[r2SCAN+U+rVV10] MnCl (manganese(I) chloride) [Pm-3m]: epitaxial strain on ZnO(0001) at the optimal symmetry-conserving lattice match = 1.1 %, minimal coincident interface area (MCIA) with ZnO(0001) at 2% tolerance = 12 Å², lattice mismatch strain with Ni(001) for the best simple match that retains symmetry = 1.1 %, in-plane strain for the best simple epitaxial match to (0001)-oriented ZnO = 1.1 %
[r2SCAN+U+rVV10] CsMnCl3 [Pm-3m]: epitaxial strain on ZnO(0001) at the optimal symmetry-conserving lattice match = 3.8 %, minimal coincident interface area (MCIA) with ZnO(0001) at 2% tolerance = 102 Å², lattice mismatch strain with Ni(001) for the best simple match that retains symmetry = 3.8 %, in-plane strain for the best simple epitaxial match to (0001)-oriented ZnO = 3.8 %